| compound | symmetry | functional | remark | result |
|---|---|---|---|---|
| tetragonal InRh5Ca2B2 | P4/mbm | r²SCAN | - | absorptive part of the interband relative permittivity at 3 eV 11; absorptive part of the interband relative permittivity at 5 eV 7.4 |
| hexagonal PtCa6P2 | P-62m | r2SCAN+rVV10 | - | absorptive part of the interband relative permittivity at 3 eV 6.6; absorptive part of the interband relative permittivity at 5 eV 7.8 |
| hexagonal ZnScY | P63/mmc | r²SCAN | - | colour parameter L* 68; CIE a* 3; b* coordinate in CIELAB colour space -1; CIELAB chroma C* 4 |
| triclinic C31H32BrN3O3 | P1 | r2SCAN+rVV10 | - | shear elastic modulus 2.9 GPa; Young's modulus 8.1 GPa; Poisson ratio (ν) 0.39; theoretical density 1.47 g/cm³; K 11.3 GPa; universal anisotropy index A^U 7.6 |
| tetragonal Nb2Y2GeSi | P4mm | r²SCAN | - | Y 4d orbital occupancy per atom 2.1; occupied Y 4d band center relative to the Fermi level -1.83 eV; Nb 4d orbital occupancy per atom 4.3; occupied Nb 4d band center relative to the Fermi level -1.88 eV; Ge 4s orbital occupancy per atom 1.3; occupied Ge 4s band center relative to the Fermi level -8.73 eV |
| monoclinic Zn4Ag5Cu2 | C2/m | r²SCAN | - | average volume of copper atoms by Bader partitioning 12.8 Å³; average volume of silver atoms by Bader partitioning 17.1 Å³; average volume of zinc atoms by Bader partitioning 13.5 Å³ |
| SmPt2Si2 | P4/nmm | r²SCAN | - | real permittivity ε′ at 633 nm -2.0; optical dielectric constant (imaginary part, 633 nm) 10 |
| monoclinic Gd4B4O11F2 | C2/c | r²SCAN | - | K_0 154 GPa |
| triclinic C3H5N5O6 | P-1 | r2SCAN+rVV10 | - | hole effective mass at 3° from [10−1] 5.2 m₀; m_h* (10° from b) 7.5 m₀; hole effective mass at 14° from [1−11] 20 m₀ |
| tetragonal Zn5AuPt4 | P4/mmm | r²SCAN | - | avg. Bader charge (Pt) -0.69 e; avg. Bader charge (Au) -0.51 e; avg. Bader charge (Zn) 0.65 e |
| tetragonal Pt9NbZr2 | P4/mmm | r²SCAN | - | plasma energy 2.57 eV; √⟨v_F²⟩ 3.00 ×10⁵ m/s; ρ_0 × λ 24.8 ×10⁻¹⁶ Ω m²; plasma frequency along the direction where it is lowest 2.09 eV; largest principal value of ω_p 2.78 eV; ρ × λ (best axis) 20.1 ×10⁻¹⁶ Ω m² |
| orthorhombic Sn2NdBaS6 | Pmc21 | r2SCAN shifted to the HSE06 gap | - | long-wavelength index of refraction 2.70; clamped-ion dielectric permittivity ε(∞) 7.27; refractive index at 589 nm 2.97; long-wavelength Δn 0.046; refractive-index anisotropy at 589 nm 0.022; optical absorption edge at 1 μm⁻¹ (direct transitions only) 1.70 eV |
| monoclinic N2H7ScF4 | C2 | r2SCAN+rVV10 | - | nearest-neighbour N–H distance 1.01 Å; nearest-neighbour H–F distance 1.74 Å; nearest-neighbour Sc–F distance 1.92 Å |
| hexagonal Al3ZnY2 | P63/mmc | r²SCAN | - | colour parameter L* 78; CIE a* 0.00; b* coordinate in CIELAB colour space 0.00; CIELAB chroma C* 1 |
| Sc3FeCo2 | P4/mmm | r²SCAN | - | real permittivity ε′ at 633 nm 5.5; optical dielectric constant (imaginary part, 633 nm) 14 |
| tetragonal Tl3Er5 | I4/mcm | r²SCAN | - | DOS at E_F with SOC 0.44 per eV per atom |
| monoclinic CHF2KO4S2 | P21/c | r2SCAN+rVV10 | - | shear elastic modulus 10.9 GPa; Young's modulus 28.1 GPa; Poisson ratio (ν) 0.29; theoretical density 2.44 g/cm³; K 21.6 GPa; universal anisotropy index A^U 0.61 |
| Au4Ga2Sn | Cmmm | r²SCAN | elastically unstable | elastic constant C11 129 GPa; elastic constant C12 85.0 GPa; elastic constant C13 93.0 GPa; elastic constant C22 172 GPa; elastic constant C23 66.1 GPa; elastic constant C33 94.8 GPa |
| orthorhombic Al2Zn9Y3 | Immm | r²SCAN | - | elastic constant C11 173 GPa; elastic constant C12 66.7 GPa; elastic constant C13 30.6 GPa; elastic constant C22 105 GPa; elastic constant C23 65.7 GPa; elastic constant C33 162 GPa |
| orthorhombic Zn5AuY6 | Cmmm | r²SCAN | - | absorptive part of the interband relative permittivity at 3 eV 12; absorptive part of the interband relative permittivity at 5 eV 4.7 |
| C26H38Cl2N2O4Ru2 | P-1 | r2SCAN+rVV10 | - | splitting of the top two valence bands 0.73 eV |
| trigonal Bi2Sn2RbCs | P3m1 | r2SCAN shifted to the HSE06 gap+SOC | - | refractive index at 589 nm (E ⊥ c) 3.95; n (E ∥ c, λ = 589 nm) 3.13 |
| cubic Ga4Cu4Ca3 | I-43m | r²SCAN | - | V/N 19 Å³/atom |
| monoclinic AuGeTe4 | C2/m | r2SCAN+rVV10 | - | electric field gradient V_zz at Ge 1.60 ×10²¹ V/m²; Ge quadrupolar asymmetry parameter η_Q 0.75; absolute value of eQV_zz/h at the germanium nucleus 7.58 MHz; highest Ge NQR frequency 1.20 MHz |
| trigonal Er2GeI2 | P-3m1 | r2SCAN+rVV10 | - | electric field gradient V_zz at Ge 0.33 ×10²¹ V/m²; Ge quadrupolar asymmetry parameter η_Q 0.00; absolute value of eQV_zz/h at the germanium nucleus 1.58 MHz; highest Ge NQR frequency 0.263 MHz; electric field gradient V_zz at I 1.04 ×10²¹ V/m²; I quadrupolar asymmetry parameter η_Q 0.00 |
| orthorhombic Pt3Co3Ti2 | Pmmm | r²SCAN | - | plasma energy 3.33 eV; √⟨v_F²⟩ 4.36 ×10⁵ m/s; ρ_0 × λ 22.3 ×10⁻¹⁶ Ω m²; plasma frequency along the direction where it is lowest 2.63 eV; largest principal value of ω_p 3.75 eV; ρ × λ (best axis) 16.6 ×10⁻¹⁶ Ω m² |
| orthorhombic InAg3Mg2La3 | Amm2 | r²SCAN | - | ΔE_f -0.4 eV/atom |
| tetragonal SnZrSc2C | P4/mmm | r²SCAN | - | average volume of scandium atoms by Bader partitioning 11.5 Å³; average volume of zirconium atoms by Bader partitioning 16.3 Å³; average volume of tin atoms by Bader partitioning 37.2 Å³; average volume of carbon atoms by Bader partitioning 16.6 Å³ |
| NaCuMgS2 | P2/c | r²SCAN | - | electric field gradient V_zz at Na -0.83 ×10²¹ V/m²; Na quadrupolar asymmetry parameter η_Q 0.53; absolute value of eQV_zz/h at the sodium nucleus 2.09 MHz; highest Na NQR frequency 1.09 MHz; electric field gradient V_zz at Cu -12.1 ×10²¹ V/m²; Cu quadrupolar asymmetry parameter η_Q 0.20 |
| trigonal InGeAsS | P3m1 | r2SCAN+rVV10 | - | ab-plane hole mass 1.1 m₀; hole eff. mass (c direction) 0.15 m₀ |
| cryolite-type FeNa3F6 | - | HSE | - | calculated bandgap 5.4 eV |
| monoclinic AgPd2Ba8 | C2/m | r²SCAN | - | nearest-neighbour Ba–Pd distance 3.10 Å; nearest-neighbour Ba–Ag distance 3.23 Å |